DFT results

Q: What does MACE-MPA-0 (machine-learned potential) give for Fe4CoGa2 [R-3m]?
A: The elastic constant C44 is 62.57 GPa, the VRH Poisson's ratio is 0.300, the v_L (polycrystal) is 5.481 km s⁻¹, the transverse sound velocity v_t of the polycrystalline aggregate is 2.931 km s⁻¹ and the Debye temperature derived from elastic moduli is 422.9 K.